Task: estimate the r2SCAN+rVV10 result for a neutral vacant nitrogen site (VN) (next to 1 Ti and 5 Zr) in Zr$_3$TiN$_4$ (I4/mmm, No. 139) (simulation box of 32 atoms).
Answer: mean density of states in a window of roughly ±0.4 eV centred on E$_F$ 0.379 states/eV per atom

Q: What does vdW-DF3-opt2 give for Hf$_2$Ta$_2$TeS$_3$Se$_4$ (Cm, No. 8)?
A: The mean density of states in a window of roughly ±0.4 eV centred on E$_F$ is 0.403 states/eV per atom.

Task: estimate the PBEsol result for a neutral platinum-on-niobium antisite (PtNb) (site 2 of 6) in Nb$_{14}$PtSn (Cmmm, No. 65) (simulation box of 32 atoms).
Answer: mean density of states in a window of roughly ±0.4 eV centred on E$_F$ 0.900 states/eV per atom

Q: What does PBEsol give for UNi$_2$As$_2$ (Cmme, No. 67)?
A: The mean density of states in a window of roughly ±0.4 eV centred on E$_F$ is 1.486 states/eV per atom, the electron spin polarization in an energy window around E$_F$ is 66.78 % and the maximum spin magnetic moment on a single atom is 1.986 μ_B.

Task: estimate the r2SCAN result for a neutral N vacancy in Ti2NAs (P63/mmc) (32-atom cell).
Answer: mean density of states in a window of roughly ±0.4 eV centred on E$_F$ 0.479 states/eV per atom

Task: estimate the r2SCAN result for a neutral vacant platinum site (VPt) (14-fold site) in Sc$_4$Pt$_3$Ag (R$\bar{3}$m, No. 166) (simulation box of 32 atoms).
Answer: mean density of states in a window of roughly ±0.4 eV centred on E$_F$ 0.633 states/eV per atom

Q: What does r2SCAN give for a neutral vacant ruthenium site (VRu) in Ba$_3$Ru$_2$ZnO$_9$ (P$\bar{3}$m1, No. 164) (simulation box of 30 atoms)?
A: The mean density of states in a window of roughly ±0.4 eV centred on E$_F$ is 0.643 states/eV per atom.

Task: estimate the SG4 result for Hf2Ge (I4/mcm).
Answer: mean density of states in a window of roughly ±0.4 eV centred on E$_F$ 0.441 states/eV per atom